We ran r2SCAN on r2SCAN+rVV10 geometries on niobium-doped 2H-MoTe2 (P63/mmc) at a doping level of 5.4×10²⁰ atoms/cm³ (4.17% Mo-site substitution) (bulk layered crystal, periodic array of neutral dopants, at the undoped r2SCAN+rVV10 lattice, no spin-orbit coupling) (remark: the same calculation in HSE06 missed its lab check; the sampled k-points may miss some valleys) and found that its optical effective mass (undoped host with as many holes in jellium) is 1.25 m_e and its unscreened plasma energy (undoped host with as many holes in jellium) is 0.772 eV.